DFT results

With hybrid DFT (HSE06), we obtain for a F–F defect pair (F<sub>i</sub>–F<sub>i</sub>) in quartz (SiO<sub>2</sub>) [No. 154] (charge -1, spin 1/2, about C1 symmetry, nucleus: O with 2 Si at 1.61 to 1.62 Å, 2.61 Å from the atom with the most spin) (remark: this charge is never the stable one; HSE06, which gave the structure, may spread the hole too far) a ¹⁷O HFC principal value A<sub>ii</sub> (lowest in magnitude) of -5.67 MHz, a ¹⁷O A-tensor eigenvalue of intermediate magnitude of -5.85 MHz, a principal component of A(¹⁷O) with the largest absolute value of -19.0 MHz and a core contribution to the ¹⁷O Fermi contact term of 3.30 MHz. Calculations on Al on Hf's site next to interstitial F in monoclinic HfO2 [P21/c] (charge -1, spin 1/2, about C1 symmetry, nucleus: O with 1 O at 2.07 Å and 3 Hf at 2.08 to 2.16 Å, 2.07 Å from the atom with the most spin) with hybrid DFT (HSE06) (remark: this charge is never the stable one) yield a ¹⁷O HFC principal value A<sub>ii</sub> (lowest in magnitude) of 6.70 MHz, a ¹⁷O A-tensor eigenvalue of intermediate magnitude of 7.21 MHz, a principal component of A(¹⁷O) with the largest absolute value of -173 MHz and a core contribution to the ¹⁷O Fermi contact term of 51.7 MHz.